compound & case & theory & nearest-neighbor Li-P distance (charge state -2) [angstrom] & Δr(Li) from the lattice site, q = -2 [angstrom] \\
\hline
InP & substitutional Li impurity at the In site (LiIn) & r²SCAN+rVV10 & 2.39 & 0.11 \\